{"compound": "alpha-quartz SiO2", "system": "nitrogen interstitial (N_i), ground-state configuration in each charge state", "method": "DFT (r2SCAN)", "remark": "not checked against measurements", "minimum principal component of the elastic dipole tensor, charge state -1, Fermi level at the valence band maximum (positive for expansion) [eV]": -9.5, "median eigenvalue of P_ij for q = -1 and E_F = E_v (positive = lattice expansion) [eV]": 3.7, "largest principal elastic dipole component, q = -1, Fermi level referenced to and set at the VBM (positive sign for lattice dilation) [eV]": 4.5}